Task: estimate the r²SCAN+rVV10 result for SrSc2Se4 (No. 10).
Answer: frequency of the lowest Γ-point optical mode 71 cm^-1 and highest zone-centre phonon wavenumber with the longitudinal-optical (LO) correction 315 cm^-1

Q: What does GGA-PBE give for Mg3In (No. 225)?
A: The frequency of the lowest Γ-point optical mode is 113 cm^-1 and the highest Γ-point phonon frequency without LO–TO splitting is 214 cm^-1.

Task: estimate the GGA-PBEsol result for Nb2Pd (No. 69).
Answer: frequency of the lowest Γ-point optical mode 90 cm^-1 and highest Γ-point phonon frequency without LO–TO splitting 231 cm^-1

Q: What does r²SCAN+rVV10 give for lead monoxide (No. 62)?
A: The frequency of the lowest Γ-point optical mode is 16 cm^-1 and the highest zone-centre phonon wavenumber with the longitudinal-optical (LO) correction is 534 cm^-1.

Q: What does r²SCAN+rVV10 give for Na2Te5 (No. 2)?
A: The frequency of the lowest Γ-point optical mode is 34 cm^-1 and the highest zone-centre phonon wavenumber with the longitudinal-optical (LO) correction is 170 cm^-1.

Q: What does r²SCAN+rVV10 give for AlSb (F-43m)?
A: The frequency of the lowest Γ-point optical mode is 317 cm^-1, the highest zone-centre phonon wavenumber with the longitudinal-optical (LO) correction is 337 cm^-1 and the mean infrared-active phonon frequency is 317 cm^-1.

Task: estimate the r²SCAN+rVV10 result for LiGeBr3 (P63).
Answer: frequency of the lowest Γ-point optical mode 53 cm^-1, highest zone-centre phonon wavenumber with the longitudinal-optical (LO) correction 303 cm^-1 and mean infrared-active phonon frequency 123 cm^-1

Task: estimate the r²SCAN result for Ca3BN4 (No. 123).
Answer: frequency of the lowest Γ-point optical mode 67 cm^-1 and highest Γ-point phonon frequency without LO–TO splitting 1750 cm^-1